Simulation summary

ZrPd2Al5 (space group I4/mmm, No. 139), (100) surface, 4.1 Å film; r2SCAN+D3(BJ)-ATM; calculated band gap: 0.00 eV